DFT results

[DD-RSH-CAM] 2H-MoS2 [P63/mmc], interstitial As (remark: a lower state may be missing; a charge may not be stable; this method missed its lab check): charge-state transition level (3+/2+) referenced to the VBM = 0.04 eV, charge-state transition level (3+/2+) under the CBM = 1.43 eV
[r2SCAN-D4//ωB97X-D3(BJ)] electron ionization of gaseous Ge(SH)2 with neutral loss of Ge(SH) to leave SH⁺ and 2 free electrons (remark: not checked against measurements): thermochemical threshold at 0 K = 13.63 eV
[transition-state theory on optB88-vdW//r2SCAN+rVV10] methylated amorphous SiO2 (a model of SiOCH), with 2.8 Si-CH3 and 1.4 OH per nm², bis(ethylbenzene)molybdenum adsorbed, 1.45 nm² cell (remark: not checked against measurements; one patch of a glass that a learned potential made; the slab may have a lower form): Arrhenius activation energy of molecular desorption at 250 °C = 0.97 eV, base-10 logarithm of the rate constant for desorption of the intact molecule in s⁻¹ at 150 °C = 6.7, base-10 logarithm of the rate constant for desorption of the intact molecule in s⁻¹ at 250 °C = 8.9, base-10 logarithm of the rate constant for desorption of the intact molecule in s⁻¹ at 350 °C = 10.4, base-10 logarithm of the rate constant for desorption of the intact molecule in s⁻¹ at 450 °C = 11.5
[PBEsol on HSE06 geometries] 4H-silicon carbide, carbon divacancy, 4H polytype, charge -1, spin 1/2, on the quasi-cubic site of C and the quasi-cubic site of C, about C1 symmetry, nucleus: Si with 2 C at 2.14 to 2.16 Å and 3 Si at 2.33 to 2.45 Å, 3.91 Å from the atom with the most spin: spin density integrated over the atom's Voronoi cell = 0.032 electrons
[r2SCAN+rVV10//rev-vdW-DF2] the reaction CCHCHCO* → CCHCHC* + O* on Rh(111) precovered with 6.0 O per nm², 1.01 nm² cell (remark: the same calculation in rev-vdW-DF2 missed its lab check on clean surfaces' barriers; the layer rearranges into a higher form than its reference, and a lower one may exist; the slab's lower magnetic state isn't used): forward activation barrier from the adsorbed reactant = 1.96 eV, ETS − E(separately adsorbed products) = 1.75 eV, ETS(covered) − ETS(clean), both relative to the gas phase = 1.18 eV
[BEEF-vdW on rescaled rev-vdW-DF2 geometries] single titanium atom substituted into the copper lattice 1.2 Å beneath the (110) face (remark: the same calculation in rev-vdW-DF2 missed its lab check on pure metals): energy to replace one copper atom with titanium using the elemental solids as reservoirs = 0.28 eV, seg. energy (ref. like site at depth 3.7 Å, negative favors this site) = -0.02 eV
[r2SCAN+rVV10] Ge(100)-(2×1), with one Br on each dimer atom, etch step (*Ge)2(*GeBr)GeBr + HBr(g) → (*Ge)(*GeBr)GeBr2 + *GeH (HBr breaking the Ge-Ge back bond), 1.28 nm² cell (remark: this method missed its lab check on barriers; a higher saddle may lie on the way; a lower path may exist): Ea (from the adsorbed state) = 1.76 eV, ΔETS vs. isolated reactants = 1.54 eV, reverse activation barrier = 1.07 eV, ΔE‡_overall (maximum of Ej − Ei with state j after state i) = 1.76 eV
[scalar-relativistic r2SCAN] isolated system of one neutral molybdenum atom and one neutral iridium atom, putative electronic ground state: E_HOMO at R = 0.8 Å = -3.34 eV, E_HOMO at R = 0.9 Å = -3.38 eV, E_HOMO at R = 1 Å = -3.86 eV, E_HOMO at R = 1.1 Å = -4.11 eV, E_HOMO at R = 1.2 Å = -3.50 eV, E_HOMO at R = 1.3 Å = -3.69 eV
[r2SCAN+rVV10] planar-constrained hexagonal h-Al0.67Sc0.33N with 8.33% of the cations replaced by La, 0 GPa, Al28Sc16La4N48 quasirandom supercell, single configuration: effective coordination number of Al = 4.3, average bond length lav of Al = 1.977 Å, effective coordination number of Sc = 4.7, average bond length lav of Sc = 2.128 Å, effective coordination number of La = 4.8, average bond length lav of La = 2.355 Å
[HISS] an O vacancy near the interface of amorphous SiO2 on amorphous InGaZnO4 (model 2), 5.4 Å into the amorphous SiO2 from interface 1, total charge 0, reaction: Si-Si + HF → Si-F + H-Si (remark: one path at one site in one model; not checked against measurements): ΔEIS vs. neutral site + HF(g) = -0.33 eV, energy of the transition state with respect to the neutral site plus free HF = 1.92 eV, energy of the reaction-path end point relative to the neutral site and HF at infinite separation = -1.23 eV
[HSE06 hybrid DFT] hexagonal WC [P-6m2] (remark: not checked against measurements): ρλ along the a axis at constant λ = 41.1 ×10⁻¹⁶ Ω m², c-axis ρ₀λ figure of merit in the constant-mean-free-path approximation = 38.7 ×10⁻¹⁶ Ω m², ρλ averaged over directions at constant λ = 40.2 ×10⁻¹⁶ Ω m²
[LAK on r2SCAN geometries] cubic SiC (3C, F-43m) doped with 4.5×10²⁰ cm⁻³ Ga (0.926% of the Si sites), periodic charge-neutral doping, pristine r2SCAN lattice constants, SOC not included (remark: the same calculation in HSE06 missed its lab check): theoretical band-gap change ΔEg for jellium hole doping of the pure host to the same carrier concentration = 0.012 eV, Drude effective mass of the pure host with as many valence-band holes on a homogeneous negative background = 0.687 m₀, unscreened free-carrier plasma energy of the dopant-free host under p-type jellium doping to the same carrier concentration = 0.948 eV
[r2SCAN+rVV10] atomic hydrogen on the bare IrO2(110) surface, adsorbate loading of 0.83 per nm² (remark: this method missed its lab check; the thin slab distorts): E_slab+ads − E_slab − E_ads,free = -3.82 eV, adsorption energy per half H2 molecule consumed, free H2 as reference = -1.48 eV
[r2SCAN+rVV10] amorphous hydrogenated silicon carbonitride (a-SiCN:H) containing 21 at.% hydrogen (Si46N32C26H28 model), one Xe atom, diffusion bottleneck in a single cell, its center 2.21 Å from the closest atom of the guest-free glass, closest contact d(Xe–H) = 2.54 Å (remark: not checked against measurements; the glass is a bond-switching model; bonds of the glass change; the gas only turns or shifts at the saddle; counted from a lower form of the glass): migration energy Em (deepest site to the peak of the lowest-barrier path across the glass) = 4.69 eV
[r2SCAN ΔSCF on r2SCAN+rVV10 geometries] α-Al2O3 (0001) (hydroxylated, bridging OH: 15.3 nm⁻²), Sn atom (bonded to 4 O, and to O of the surface) of intact adsorbed Sn(OMe)4, coverage = 0.73/nm2 (remark: not checked against measurements): core-level Sn 3d5/2 binding-energy shift (relative to Sn bonded to 4 O in gaseous Sn(OMe)4) = -1.42 eV, initial-state part of the Sn 3d5/2 shift (relative to Sn bonded to 4 O in gaseous Sn(OMe)4) = -0.48 eV, final-state (screening) part of the Sn 3d5/2 shift (relative to Sn bonded to 4 O in gaseous Sn(OMe)4) = -0.94 eV
[DFT (PBEsol)] Ir (fcc) sigma-3 (112)[1-10] symmetric tilt grain boundary containing P, A = 0.72 nm² per solute (remark: only its sign in r2SCAN was checked against measurements): Rice-Wang change in work of separation per solute atom, solute left in its as-cleaved position (negative if embrittling) = -2.57 eV